Compound	System	Theory	Remark	Result
amorphous In-Ga-Zn oxide (In:Ga:Zn = 2:3:1)	O atom (bonded to 1 In and 2 Ga; 3.50 Å from the defect) at an O vacancy with one H 2.9 Å away (charge -1; as H on metal; the missing O was bonded to 2 In and 2 Ga; the metals nearest to the vacant site are Zn at 0.9 Å, In at 2.2 Å, In at 2.4 Å, Ga at 2.6 Å and Zn at 3.4 Å)	HSE06 on r²SCAN geometries	such values missed their lab check; a learned potential made the glass; metals trap two of the electrons, and in HSE06 such forms are almost never as stable as charge +1	nuclear quadrupole coupling constant C_Q of ¹⁷O 6.14 MHz
amorphous InGaZnO4 (a-InGaZnO4)	O atom (bonded to 1 In, 1 Ga and 1 Zn; 2.69 Å from the defect) at an O vacancy (charge +2; the missing O was bonded to 3 In; nearest metals In at 2.1 Å, In at 2.2 Å, In at 2.4 Å, Ga at 3.2 Å and In at 3.3 Å)	r2SCAN meta-GGA	such values missed their lab check; a learned potential made the glass	nuclear quadrupole coupling constant C_Q of ¹⁷O 4.48 MHz; asymmetry parameter of the nuclear quadrupole interaction 0.47
amorphous oxide of Ga and Zn in the atomic ratio 1:5	O atom (of a hydroxyl; neighbours Zn at 2.01 Å (which has 4 O), Zn at 2.04 Å (4 O), Zn at 2.24 Å (5 O); H at 0.987 Å; 0.99 Å from the defect) at interstitial H (charge -1; as a hydroxyl; nearest metals Zn at 2.3 Å, Zn at 2.3 Å, Ga at 2.4 Å, Zn at 2.4 Å and Zn at 2.6 Å)	HSE06 on r²SCAN geometries	such values missed their lab check; a learned potential made the glass; it may ionize in a larger cell; metals trap two of the electrons, and in HSE06 such forms are almost never as stable as charge +1	nuclear quadrupole coupling constant C_Q of ¹⁷O -4.57 MHz; asymmetry parameter of the nuclear quadrupole interaction 0.85
amorphous oxide of Ga and Zn in the atomic ratio 5:1	O atom (bonded to 3 Ga; 3.14 Å from the defect) at interstitial H (charge +1; as a hydroxyl; nearest metals Ga at 2.3 Å, Ga at 2.8 Å, Ga at 2.9 Å, Zn at 2.9 Å and Ga at 3.1 Å)	LAK on r²SCAN geometries	such values missed their lab check; a learned potential made the glass	nuclear quadrupole coupling constant C_Q of ¹⁷O 4.94 MHz
amorphous In-Ga oxide (In:Ga = 1:2)	O atom (bonded to 3 Ga; 3.61 Å from the defect) at interstitial H (charge -1; as a hydroxyl; nearest metals Ga at 2.3 Å, Ga at 2.5 Å, Ga at 2.5 Å, Ga at 2.6 Å and In at 3.0 Å)	r2SCAN meta-GGA	such values missed their lab check; a learned potential made the glass; metals trap two of the electrons, and in HSE06 such forms are almost never as stable as charge +1; includes a lasting rearrangement of the glass	nuclear quadrupole coupling constant C_Q of ¹⁷O 4.61 MHz; asymmetry parameter of the nuclear quadrupole interaction 0.81
amorphous oxide of In and Ga in the atomic ratio 3:1	O atom (bonded to 3 In and 1 Ga at 1.89 to 2.36 Å), defect-free, melt-quenched sample 8	HSE06 on r²SCAN geometries	such values missed their lab check; a learned potential made the glass	nuclear quadrupole coupling constant C_Q of ¹⁷O -2.16 MHz
amorphous InGaZnO_x (In/Ga/Zn molar ratio 1/4/1)	O atom (bonded to 1 In and 2 Ga; 2.87 Å from the defect) at an O vacancy holding two H (charge 0; as two H on metals; the missing O was bonded to 3 Ga; nearest metals Ga at 2.1 Å, Ga at 2.3 Å, Ga at 2.9 Å, Zn at 3.0 Å and Ga at 3.2 Å)	r2SCAN meta-GGA	such values missed their lab check; a learned potential made the glass; includes a lasting rearrangement of the glass; the sign means little, as η is near 1	nuclear quadrupole coupling constant C_Q of ¹⁷O -5.69 MHz; asymmetry parameter of the nuclear quadrupole interaction 0.92
amorphous In2O3	O atom (bonded to 3 In; 3.89 Å from the defect) at interstitial H (charge +1; as a hydroxyl; nearest metals In at 2.6 Å, In at 2.7 Å, In at 3.1 Å, In at 3.3 Å and In at 3.4 Å)	r2SCAN meta-GGA	such values missed their lab check; a learned potential made the glass; includes a lasting rearrangement of the glass	nuclear quadrupole coupling constant C_Q of ¹⁷O 5.45 MHz; asymmetry parameter of the nuclear quadrupole interaction 0.45